Within r2SCAN meta-GGA, a Re_Nb center (6-fold site) in hexagonal perovskite Ba5Nb4O15 (sublattice concentration 1/4) is found to have a unit-cell parameter a of 5.789 Å, a c-axis lattice parameter of 11.79 Å, a ⟨d_NN⟩ (dopant site, 6-fold coordination) of 1.978 Å and a change in average atomic volume of -1.028 %.

Within r2SCAN meta-GGA, vanadium cobalt nickel silicide (VCo2NiSi5) in P3m1, trigonal is found to have a unit-cell parameter a of 3.766 Å, a c-axis lattice parameter of 9.404 Å, a D_calc of 5.290 g/cm³, an average nearest-neighbor distance of 2.300 Å and a minimum interatomic distance of 2.287 Å.